## tBuNH2 adsorbed on bare Rh(111), adsorbed without dissociation, 1.01/nm²
vdW-DF2 results
closest bonding distance of adsorbate N to surface Rh: 2.26 angstrom